{"compound": "CO on GaN(10-10) capped by one F per surface Ga and one H per surface N", "system": "molecularly adsorbed at 1.01 per nm²", "method": "r²SCAN+rVV10", "shortest nonbonded distance from C of the adsorbed species to Ga of the substrate surface [angstrom]": 3.57, "largest C-O bond length change upon adsorption [angstrom]": -0.003}